Simulation summary

We ran LAK on WMo2Co2 (I4mm) and found that its density of states within about 0.2 eV of the Fermi energy is 0.550 states/eV per atom, its near-E_F spin polarization is -28.77 % and its highest spin moment of any atom is 1.538 Bohr magnetons.
We ran WC on Cu2PdMg4 (R-3m, #166) and found that its density of states within about 0.2 eV of the Fermi energy is 0.368 states/eV per atom.
When CoNiPt2 (P-6m2) (on the lattice of CoNiCu2) is calculated with SOGGA, the density of states within about 0.2 eV of the Fermi energy is 1.036 states/eV per atom, the near-E_F spin polarization is -59.12 % and the highest spin moment of any atom is 1.695 Bohr magnetons.
We ran r2SCAN on TiVCr2N4 (Pmmm) (at 4 GPa) and found that its density of states within about 0.2 eV of the Fermi energy is 0.559 states/eV per atom, its near-E_F spin polarization is 54.10 % and its highest spin moment of any atom is 2.764 Bohr magnetons.
We ran PBEsol on VB4 (Immm, #71) (at the lattice parameters of MnB4) and found that its density of states within about 0.2 eV of the Fermi energy is 0.300 states/eV per atom.
When tetragonal Pt2Si (under uniaxial strain of -2% in the [110] direction) is calculated with r2SCAN, the density of states within about 0.2 eV of the Fermi energy is 0.227 states/eV per atom, the mean Fermi velocity ⟨v_F⟩ is 11.68 10⁵ m/s, the strain energy E_s is 7.691 meV/atom and the uniaxial stress σ (positive in tension) is -8.157 GPa.
When CuSe (I4/m, #87) is calculated with vdW-DF-cx, the density of states within about 0.2 eV of the Fermi energy is 0.362 states/eV per atom.
When Np2KTe6 (Immm, #71) (+2% equibiaxial strain in (001)) is calculated with r2SCAN+SOC, the density of states within about 0.2 eV of the Fermi energy is 0.592 states/eV per atom and the largest orbital moment magnitude on any atom is 1.476 Bohr magnetons.
We ran GFN1-xTB (tight binding) on TiO (Fm-3m) and found that its density of states within about 0.2 eV of the Fermi energy is 3.726 states/eV per atom, its mean Fermi velocity ⟨v_F⟩ is 1.189 10⁵ m/s and its structural energy difference relative to the P-62m form is 277.7 meV/atom.
We ran r2SCAN on UNiAs2 (P4/nmm) (remark: not the ground state) and found that its density of states within about 0.2 eV of the Fermi energy is 0.757 states/eV per atom, its near-E_F spin polarization is 71.43 % and its highest spin moment of any atom is 1.885 Bohr magnetons.
When Ta2Si (I4/mcm, #140) (under uniaxial strain of +1.6% in the [100] direction) is calculated with PBEsol, the density of states within about 0.2 eV of the Fermi energy is 0.558 states/eV per atom, the strain energy E_s is 2.841 meV/atom and the uniaxial stress σ (positive in tension) is 3.744 GPa.
We ran PBEsol on Rh8Cu (I4/mmm) (+4.5% shear strain between [001] and [100]) and found that its density of states within about 0.2 eV of the Fermi energy is 1.665 states/eV per atom, its strain energy E_s is 13.92 meV/atom and its σ_shear is 7.333 GPa.
When GdC2 (C2/c) is calculated with PBEsol, the density of states within about 0.2 eV of the Fermi energy is 0.316 states/eV per atom, the near-E_F spin polarization is -23.59 %, the shear modulus (VRH average) is 46.94 GPa, the Hill-averaged Young's modulus is 121.7 GPa, the highest spin moment of any atom is 6.840 Bohr magnetons and the ν_VRH is 0.296.
When AgPt5 (P4/mmm, #123) is calculated with vdW-DF-C09, the density of states within about 0.2 eV of the Fermi energy is 1.435 states/eV per atom.
When K2OsBr6 (Fm-3m) is calculated with r2SCAN, the density of states within about 0.2 eV of the Fermi energy is 0.582 states/eV per atom, the near-E_F spin polarization is -100 % and the highest spin moment of any atom is 1.519 Bohr magnetons.
When Sn4CuAuPd2 (P-3m1, #164) is calculated with r2SCAN, the density of states within about 0.2 eV of the Fermi energy is 0.331 states/eV per atom.